Calculations on the point defect Au_Hf in HfZrO₄ (HZO) (Pc) (μ_tot(q = -2) = 1 μB, μ_tot(q = -3) = 0 μB) with HSE06 (remark: it has rearranged away from the named sites; such values missed their lab check) yield a Franck–Condon energy EFC in final charge state -2, from the ground-state geometry of initial charge state -3 of 1.70 eV and a Franck–Condon energy EFC in final charge state -3, from the ground-state geometry of initial charge state -2 of 1.43 eV.
Calculations on the point defect Ni_Ti in rutile titanium dioxide (μ_tot(q = 0) = 0 μB, μ_tot(q = -1) = 1 μB) with HSE06 (remark: the same atoms are lower as another defect; the spin is unsure; a lower electronic state was found; depends on the cell's size; such values missed their lab check) yield a Franck–Condon energy EFC in final charge state 0, from the ground-state geometry of initial charge state -1 of 1.03 eV, a Huang–Rhys factor S for relaxation in charge state 0 from the geometry of charge state -1 of 30, an effective phonon energy ħΩ in charge state 0, along the 0/-1 configuration coordinate of 28 meV, a Franck–Condon energy EFC in final charge state -1, from the ground-state geometry of initial charge state 0 of 1.08 eV, a Huang–Rhys factor S for relaxation in charge state -1 from the geometry of charge state 0 of 30 and an effective phonon energy ħΩ in charge state -1, along the 0/-1 configuration coordinate of 30 meV.
With r²SCAN, we obtain for the point defect Zn_Si in 4H-silicon carbide (P6₃mc) (h configuration on the Si sublattice, M(q = +1) = 3 μ_B, M(q = 0) = 2 μ_B) (remark: the spin is unsure; one charge would lose its carrier to a band; such values missed their lab check) a Franck–Condon energy EFC in final charge state +1, from the ground-state geometry of initial charge state 0 of 0.20 eV, a Huang–Rhys factor S for relaxation in charge state +1 from the geometry of charge state 0 of 3.5, an effective phonon energy ħΩ in charge state +1, along the +1/0 configuration coordinate of 41 meV, a Franck–Condon energy EFC in final charge state 0, from the ground-state geometry of initial charge state +1 of 0.23 eV, a Huang–Rhys factor S for relaxation in charge state 0 from the geometry of charge state +1 of 3.6 and an effective phonon energy ħΩ in charge state 0, along the +1/0 configuration coordinate of 50 meV.
With HISS, we obtain for the point defect Fe_Zr in monoclinic zirconia (μ_tot(q = 0) = 4 μB, μ_tot(q = -1) = 5 μB) (remark: the spin is unsure; such values missed their lab check) a Franck–Condon energy EFC in final charge state 0, from the ground-state geometry of initial charge state -1 of 0.94 eV, a Huang–Rhys factor S for relaxation in charge state 0 from the geometry of charge state -1 of 21, an effective phonon energy ħΩ in charge state 0, along the 0/-1 configuration coordinate of 37 meV, a Franck–Condon energy EFC in final charge state -1, from the ground-state geometry of initial charge state 0 of 1.33 eV, a Huang–Rhys factor S for relaxation in charge state -1 from the geometry of charge state 0 of 31 and an effective phonon energy ħΩ in charge state -1, along the 0/-1 configuration coordinate of 38 meV.
With DD-r2SCAN, we obtain for the Fe_Ga-Nᵢ complex in GaN (gallium nitride) (μ_tot(q = +2) = 4 μB, μ_tot(q = +1) = 3 μB) (remark: may be a broken-symmetry spin state; such values missed their lab check) a Franck–Condon energy EFC in final charge state +2, from the ground-state geometry of initial charge state +1 of 0.83 eV, a Huang–Rhys factor S for relaxation in charge state +2 from the geometry of charge state +1 of 30, an effective phonon energy ħΩ in charge state +2, along the +2/+1 configuration coordinate of 24 meV, a Franck–Condon energy EFC in final charge state +1, from the ground-state geometry of initial charge state +2 of 1.19 eV, a Huang–Rhys factor S for relaxation in charge state +1 from the geometry of charge state +2 of 28 and an effective phonon energy ħΩ in charge state +1, along the +2/+1 configuration coordinate of 39 meV.
Calculations on the Ge_Si-V_O complex in quartz (silica) (P3₂21) (μ_tot(q = 0) = 0 μB, μ_tot(q = -1) = 1 μB) with r²SCAN (remark: the same atoms are lower as another defect; such values missed their lab check) yield a Franck–Condon energy EFC in final charge state 0, from the ground-state geometry of initial charge state -1 of 1.91 eV, a Huang–Rhys factor S for relaxation in charge state 0 from the geometry of charge state -1 of 80, an effective phonon energy ħΩ in charge state 0, along the 0/-1 configuration coordinate of 20 meV, an effective phonon energy ħΩ in charge state -1, along the 0/-1 configuration coordinate of 22 meV and a photoluminescence linewidth at 0 K for recombination of a valence-band hole with the defect in charge state -1 of 0.61 eV.
With HISS, we obtain for the N_O-Ta_Hf complex in monoclinic hafnium oxide (P2₁/c) (3-coordinate O site, mean O–Hf bond length 2.08 Å, spin-only moments 0 μB (charge +2) and 1 μB (charge +1)) (remark: one charge is never the lowest (negative U); a lower electronic state was found; such values missed their lab check) a Franck–Condon energy EFC in final charge state +2, from the ground-state geometry of initial charge state +1 of 2.52 eV and a Franck–Condon energy EFC in final charge state +1, from the ground-state geometry of initial charge state +2 of 3.89 eV.